DFT results

monoclinic SrCa₃Cu (space group P2₁/m) by DFT (r2SCAN) => shear elastic modulus 7 GPa, Young's modulus E 18 GPa
pyrochlore yttrium pyrogermanate (space group Fd3̄m) by Boltzmann equation in r2SCAN => relative coherence contribution to the lattice thermal conductivity at 300 K (BTE, r2SCAN) 7.67 %, max-to-min anisotropy ratio of the phonon thermal conductivity at 300 K from r²SCAN BTE calculations 1.00, r2SCAN BTE phonon thermal conductivity κph in the direction of poorest heat conduction at 300 K 7.61 W/(m K), mean ratio of phonon line width to phonon frequency at 300 K (DFT-BTE, r2SCAN) 2.30 %, isotropic average of the lattice thermal conductivity at 300 K at the r2SCAN level 7.6 W/(m K)
hexagonal Al₄SiC₄ by DFT (r2SCAN) => magnetic moment 0.00 μ_B/atom
hexagonal FeInO₃ by r2SCAN+U with the gap of HSE06, with independent particles => film extinction coefficient at 248 nm 0.79, refractive index n of the film at 248 nm 2.40
trigonal CaLa₂In₃ (space group P3̄m1) by r2SCAN+rVV10 => bulk modulus K 49 GPa
monoclinic SrAl₂O₄ (strontium aluminate) (space group P2₁) by r2SCAN, harmonic => r2SCAN wavenumber of the lowest Γ-point optical phonon (negative when imaginary) 71 1/cm, ω_max(Γ) (r2SCAN, no LO-TO splitting) 898 1/cm, lowest r2SCAN phonon frequency at zone-boundary points q = G/2 (negative if imaginary) 54 1/cm, r2SCAN imaginary soft-mode frequency (most negative value, 0 if none) 0 1/cm, highest lattice vibrational frequency from the r2SCAN meta-GGA 938 1/cm, average phonon frequency ⟨ω⟩ calculated with r2SCAN 427 1/cm
hexagonal Y₆CoBi₂ (space group P6̄2m), (101̄0) face, treated as non-magnetic by DFT (r2SCAN) => specific surface energy 0.80 J m⁻²
Cs3FeO3 (space group P21/c) by DFT (r2SCAN) (remark: without scattering by spins) => lattice thermal conductivity along the a axis at 300 K from the Boltzmann transport equation with r2SCAN 0.48 W/(m K), BTE-calculated b-direction phonon thermal conductivity κph at 300 K in r2SCAN 0.45 W/(m K), κph ∥ c (300 K, BTE, r2SCAN) 0.54 W/(m K), r2SCAN-BTE orientationally averaged lattice thermal conductivity at 300 K in the isotopically pure limit 0.50 W/(m K), κL along the highest-κ direction at 300 K (r2SCAN, BTE) 0.61 W/(m K)
tetragonal MoRu₈ (space group I4/mmm), (211) face by DFT (r2SCAN) => specific surface energy 2.84 J m⁻²
Tl2HgSnS4 (space group I-42m) by r2SCAN+rVV10 => volume 25.5 Å3/atom
tetragonal LaFeRhSi₂ (space group I4̄m2) by DFT (r2SCAN) => magnetic moment 0.00 μ_B/atom
orthorhombic In₂Te₂S (space group Imm2) by AMSET without the carriers' screening of phonons (r2SCAN's bands fitted to HSE06's, with spin-orbit coupling) => relative contribution of polar optical phonons to electron scattering in the pure crystal at 600 K 95 %, n-type power factor anisotropy at 600 K (AMSET, best-axis peak over worst-axis value at the same doping) 3.7, (S²σ)_max along the best-performing axis (n-type, T = 600 K, AMSET) 28.4 μW/(cm K²), electrical conductivity σ calculated with AMSET for 10¹⁹ cm⁻³ electron doping at 600 K 116 S/cm, electron mobility at n = 10¹⁹ cm⁻³ and 600 K (AMSET) 72 cm2/V·s
tetragonal Sr₂NiMoO₆ (strontium nickel molybdate) (space group I4/m) by Boltzmann equation in the hybrid HSE06 (remark: without scattering by spins) => lattice thermal conductivity anisotropy ratio κ_max/κ_min at 300 K (BTE, HSE06) 1.12, phonon thermal conductivity κph in the direction where it is lowest, from the Boltzmann equation with HSE06 at 300 K 2.27 W/(m K), orientationally averaged κph at T = 300 K from the BTE with HSE06 force constants 2.36 W/(m K)
orthorhombic IrBi₂ (space group Pnnm) by r2SCAN+rVV10 => D_calc 13.50 g cm⁻³, signed distance to the hull of all other phases (positive above) 26 meV/atom, E_coh 4.26 eV per atom, density of states at the Fermi energy 0.36 per eV per atom
La2S3 (space group Pnma) by r2SCAN+rVV10 => calculated direct band gap 1.28 eV; vs measured: La2S3 (γ, Th3P4-defect structure, I-43d): optical gap 2.8 eV
orthorhombic dicalcium silicide by DFT (r2SCAN) => magnetic moment 0.00 μ_B/atom
orthorhombic LiSr₃Tl (space group Pmmn) by r2SCAN+rVV10 => formation energy per atom -0.22 eV per atom
tetragonal Rh₄Zn₃Sb (space group I4/mmm) by G₀W₀@r2SCAN => G0W0 quasiparticle lifetime of electrons 2 eV above the Fermi level 7.5 fs, G0W0 electron inelastic scattering length at 2 eV 6.1 nm, G0W0 electron inelastic scattering length at 5 eV 1.8 nm, τh at 2 eV (G₀W₀) 6.4 fs, inelastic mean free path (IMFP) of 2 eV holes from G₀W₀ 1.7 nm
hexagonal Ba₃Ir (space group P6₃/mcm) by DFT (r2SCAN) => volume 51.3 Å3/atom
monoclinic HfSi₂O₆ (space group C2/c) by HSE06, on the structure from r2SCAN => ε∞ (HSE06) 2.83
monoclinic ZnBe₂Te₃ (space group Cc) by a fit to the RPA's screening (on r2SCAN's bands) => range-separation parameter μ 1.20 Å⁻¹
monoclinic EuSnI₄ (space group P2/c) by DFT (r2SCAN) => volume 44.7 Å3/atom
triclinic AgGe₂Te₃ (space group P1̄), temperature: 300 by Boltzmann equation in r2SCAN+rVV10 => mean phonon Γ/ω (r2SCAN+vdW, 300 K) 19.8 %
tetragonal CuZn₂AlSe₄ (space group I4̄2m) by DFT (r2SCAN) => magnetic moment 0.00 μ_B/atom
trigonal YSc₂N₃ (space group P3̄m1) by AMSET without the carriers' screening of phonons (r2SCAN's bands fitted to HSE06's, with spin-orbit coupling) => Fröhlich scattering fraction for holes in the impurity-free crystal at 600 K 99 %, p-type power factor anisotropy at 600 K (AMSET, best-axis peak over worst-axis value at the same doping) 1.1, p-type PF_max (AMSET, best axis, 600 K) 14.0 μW/(cm K²), p-type conductivity at p = 10¹⁹ cm⁻³ and 600 K (AMSET) 56 S/cm, AMSET-calculated mobility at 600 K for a hole concentration of 10¹⁹ cm⁻³ 35 cm2/V·s
cubic MnRh (space group Pm3̄m) by DFT (r2SCAN) (remark: the magnetic order is undecided) => site magnetic moment (max.) 3.71 μB, magnetization 1.75 T, unsigned degree of spin polarisation at EF 67 %, FM stabilisation energy against the most favourable competing order 2 meV per magnetic atom; vs measured: MnRh (tetragonal CuAu (L1_0) type, P4/mmm): ordered moment 2.3 μB (for Mn, 77 K, neutron diffraction)
orthorhombic YNiSi₂ (space group Cmcm), (100) face, treated as non-magnetic by DFT (r2SCAN) => vacuum work function 4.20 eV
MgSn2O5 (space group Cmcm) by r2SCAN, without spin-orbit coupling, at 300 K => m*_DOS,e 0.30 m_0, hole density-of-states effective mass 5.58 m_0
Hf2Ni3As3 (space group Pnma), (001) surface, no spin by DFT (r2SCAN) => specific surface energy 1.20 J m⁻²
wurtzite cadmium sulfide (space group P6₃mc), temperature: 300 by derived from AMSET without the carriers' screening of phonons (r2SCAN's bands fitted to HSE06's, with spin-orbit coupling), and from the phonons' Boltzmann equation (r2SCAN+rVV10) => peak p-type ZT at 900 K with the lattice thermal conductivity scaled from 300 K 0.458
tetragonal BaSc₂O₂ (space group I4/mmm) by r2SCAN+rVV10 => shear elastic modulus 24 GPa, Young's modulus E 60 GPa
rhombohedral Fe₂Ge₃ (space group R3̄c) by DFT (r2SCAN) => volume 15.6 Å3/atom